{"formula": "rhombohedral B2 Ba1 Hf1 O6", "sg": "R-3, rhombohedral", "case": "Sc atom occupying a Hf lattice site (Sc_Hf), 1 out of 4", "xc": "r²SCAN", "net spin moment of the cell [μB]": 0.999, "largest spin moment on one atom [μB]": 0.078}
{"formula": "rhombohedral Ir1 O6 Sr4", "sg": "R-3c, rhombohedral", "case": "As atom occupying an O lattice site (As_O), 1 out of 24", "xc": "r2SCAN+D3(BJ)", "net spin moment of the cell [μB]": 3, "largest spin moment on one atom [μB]": 0.527}